Calculated properties

| Formula | Case | Functional | Remark | Result |
|---|---|---|---|---|
| Si(100)-(2×1), with one OH and one H on each dimer, and every OH on the same side of the row | recoil ejection of Si(OH) from the surface, outward momentum normal to the surface imparted to the entire Si(OH) moiety, attached via 3 Si–Si bonds with its Si lying 2.04 Å beneath the topmost atom, 1.18 nm² simulation cell, 0 K | PBEsol on r2SCAN geometries | the same calculation in r2SCAN missed its lab check on differences between elements' cohesive energies | frozen-atom removal energy (to take neutral Si(OH) far away with every atom frozen) 6.30 eV |
| rearranged form of amorphous Si3N4 with NH2 and NH | recoil ejection of Si(NH2) from the surface, kick along the outward normal to the group Si(NH2) as a whole, which has 3 Si-N bonds to the surface and whose Si lies 2.25 Å below the highest atom, 1.16 nm² cell at 0 K | r2SCAN+rVV10 on r2SCAN geometries | not checked against measurements; a learned potential made the glass | frozen-atom removal energy (to take neutral Si(NH2) far away with every atom frozen) 12.45 eV |
| initially bare monoclinic HfO2(-111), then modified (O replaced by 2 F: 5.3 per nm²) | recoil ejection of HfF from the surface, kick along the outward normal to the group HfF as a whole, which has 3 Hf-O and 4 Hf-F bonds to the surface and whose Hf lies 1.86 Å below the highest atom, 1.31 nm² cell at 0 K | HSE06 on r2SCAN geometries | not checked against measurements | frozen-atom removal energy (to take neutral HfF far away with every atom frozen) 20.82 eV |
| initially adsorbate-free TiN(100) slab with F added at an areal density of 5.6 nm⁻² | recoil ejection of TiF from the surface, TiF with 5 Ti-N bonds to the surface given a translational kick straight out along the normal, its Ti starting 1.79 Å under the highest atom, in a 0.71 nm² cell at 0 K | r2SCAN+rVV10 on r2SCAN geometries | not checked against measurements | frozen-atom removal energy (to take neutral TiF far away with every atom frozen) 8.55 eV |
| initially adsorbate-free Cu(111) slab with F added at an areal density of 4.6 nm⁻² | recoil ejection of F from the surface, 0.66 nm² slab at 0 K, outermost F launched along the outward normal, 3 bonds to substrate Cu | r2SCAN | this method missed its lab check on differences between elements' cohesive energies | frozen-atom removal energy (to take neutral F far away with every atom frozen) 4.02 eV |
| α-cristobalite SiO2(101) with 4.9 single silanols per nm² | recoil ejection of Si(OH) from the surface, kick along the outward normal to the group Si(OH) as a whole, which has 3 Si-O bonds to the surface and whose Si lies 1.59 Å below the highest atom, 1.63 nm² cell at 0 K | r2SCAN | not checked against measurements | frozen-atom removal energy (to take neutral Si(OH) far away with every atom frozen) 16.13 eV |
| H-passivated Si₀.₅Ge₀.₅(100)-2×1 (one H on every dimer atom) after an uptake of 2.4 HF/nm² | recoil ejection of GeH2 from the surface, kick along the outward normal to the group GeH2 as a whole, which has 1 Ge-Si and 1 Ge-Ge bonds to the surface and whose Ge lies 2.98 Å below the highest atom, 1.22 nm² cell at 0 K | r2SCAN | not checked against measurements | frozen-atom removal energy (to take neutral GeH2 far away with every atom frozen) 4.42 eV |
| bare monoclinic ZrO2(-111) | recoil ejection of O from the surface, kick along the outward normal to the O atom, which has 2 O-Zr bonds to the surface and is outermost, 1.33 nm² cell at 0 K | RPBE on r2SCAN geometries | not checked against measurements | frozen-atom removal energy (to take neutral O far away with every atom frozen) 8.94 eV |
| monolayer of MoS2, then modified (S replaced by O: 0.7 per nm²) | recoil ejection of O from the surface, O bonded to 3 Mo atoms of the slab and 0.54 Å lower than the highest atom, initial velocity along the outward normal, 1.40 nm² supercell, T = 0 K | HSE06 on r2SCAN geometries | not checked against measurements | frozen-atom removal energy (to take neutral O far away with every atom frozen) 6.64 eV |
| initially adsorbate-free Mo(110) slab with H added at an areal density of 4.8 nm⁻² | recoil ejection of H from the surface, 0.84 nm² slab at 0 K, outermost H launched along the outward normal, 3 bonds to substrate Mo | PBEsol on r2SCAN geometries | the same calculation in r2SCAN missed its lab check on differences between elements' cohesive energies | frozen-atom removal energy (to take neutral H far away with every atom frozen) 3.23 eV |
| bare GaAs(110) surface | recoil ejection of As from the surface, 1.35 nm² slab at 0 K, outermost As launched along the outward normal, 3 bonds to substrate Ga | PBEsol on r2SCAN geometries | not checked against measurements | frozen-atom removal energy (to take neutral As far away with every atom frozen) 5.91 eV |
| MoSe₂ (monolayer) | recoil ejection of Se from the surface, 1.51 nm² slab at 0 K, outermost Se launched along the outward normal, 3 bonds to substrate Mo | RPBE on r2SCAN geometries | not checked against measurements | frozen-atom removal energy (to take neutral Se far away with every atom frozen) 4.89 eV |
| bare rutile SnO2(110) | recoil ejection of O from the surface, 1.29 nm² slab at 0 K, outermost O launched along the outward normal, 2 bonds to substrate Sn | r2SCAN | not checked against measurements; not converged with the k-mesh | frozen-atom removal energy (to take neutral O far away with every atom frozen) 5.53 eV |